Calculated properties

Compound & System & Method & Co-C distance in the transition state (breaking bond) [Å] & Magnitude of the transition state's imaginary frequency (rigid slab) [cm-1] & Net Bader charge on the adsorbate in the transition state [e] & Zero-point correction to the forward barrier [eV] \\
\hline
Co(CH$_{2}$CHCH$_{2}$)(CO)$_{3}$* ⟶ Co(CH$_{2}$CHCH$_{2}$)(CO)$_{2}$* + CO* on Co/Si-terminated CoSi(100) with an I areal density of 5.1 atoms per nm² & A = 1.56 nm² & rev-vdW-DF2 & 3.29 & 27 & -0.13 & 0.00 \\